DFT results

Σ13 (320)[001] symmetric tilt grain boundary in diamond-cubic Si by DFT (PBEsol) (remark: from thin grains and few k-points, so it can be tenths of an eV off) → calculated band gap 0.52 eV